Simulation summary

At the r²SCAN+rVV10 level, AgTa2Se2S4 [C2/m] shows an electrons per atom (filled shells, Ag 4d) of 9.6, a band centre from the Fermi level (filled shells, Ag 4d) of -5.03 eV, an electrons per atom (filled shells, Ta 5d) of 3.7, an electrons per atom (filled shells, Se 4p) of 4.4, a band centre from the Fermi level (filled shells, Se 4p) of -3.10 eV and an electrons per atom (filled shells, S 3p) of 4.5.
According to r²SCAN+U, Ra2YMoO6 [Immm] has an electrons per atom (filled shells, Y 4d) of 1.3, a band centre from the valence band top (filled shells, Y 4d) of -4.14 eV, an electrons per atom (filled shells, Mo 4d) of 3.5, a band centre from the valence band top (filled shells, Mo 4d) of -4.90 eV, an electrons per atom (filled shells, O 2p) of 5.1 and a band centre from the valence band top (filled shells, O 2p) of -3.45 eV.
At the r²SCAN+rVV10 level, Na3PaU2Se6 [C2/m] shows an electrons per atom (filled shells, Se 4p) of 4.6 and a band centre from the Fermi level (filled shells, Se 4p) of -3.87 eV.
According to r2SCAN, Sc4GaGeN2 [P-6m2] has an electrons per atom (filled shells, Sc 3d) of 1.7, a band centre from the Fermi level (filled shells, Sc 3d) of -2.61 eV, an electrons per atom (filled shells, Ga 4s) of 1.3, a band centre from the Fermi level (filled shells, Ga 4s) of -5.64 eV, an electrons per atom (filled shells, Ga 4p) of 2.3 and a band centre from the Fermi level (filled shells, Ga 4p) of -1.87 eV.